Simulation summary

Crystal & Space group & System & Theory & Remark & Result \\
\hline
gallium nitride (GaN) & - & point defect N_Ga, ground-state configuration in each charge state & HSE06 & a charge isn't stable at this strain; not checked against measurements & (+1/0) charge transition level above the VBM at +2% biaxial strain in the (001) plane 1.771 eV \\
α-quartz silica & P3₂21 & F_O–F_O, ground-state configuration in each charge state & HSE06 & the pair may not be bound; its two charges lie on unlike sites or axes; it may have changed its form; not checked against measurements & (0/-2) charge transition level above the VBM at +2% biaxial strain in the (001) plane 7.241 eV \\